DFT results

LDA gives Sb$_{8}$Se$_{3}$ (C2/m, no. 12) a DOS near E$_{F}$ (about ±0.4 eV) of 0.177 states/eV per atom.